DFT results

When fluorine atoms randomly occupying rhodium lattice sites in Rh (Fm-3m) (2.9 defects per 100 lattice sites) is calculated with PBEsol (remark: many defects may have changed form on relaxing), the closest F···F contact is 2.32 Å, the d_min(F–Rh) is 2.13 Å and the closest Rh···Rh contact is 2.54 Å.